Simulation summary

| Compound | Symmetry | Method | Theoretical optical absorption onset relative to E<sub>g</sub> [eV] | Optical absorption edge at 10 μm⁻¹ (direct transitions only) [eV] | Direct contribution to the absorption coefficient at 589 nm [per μm] | Ideal solar cell efficiency for a 0.5 μm thick absorber with direct absorption only [%] |
|---|---|---|---|---|---|---|
| argyrodite-type Ag<sub>8</sub>SiS<sub>6</sub> | #33 | r2SCAN shifted to the HSE06 gap | 0.16 | 2.87 | 3.9 | 24.2 |
| KUO3I | P21/m | r2SCAN shifted to the HSE06 gap+SOC | 0.00 | 2.32 | 0.00 | 20.3 |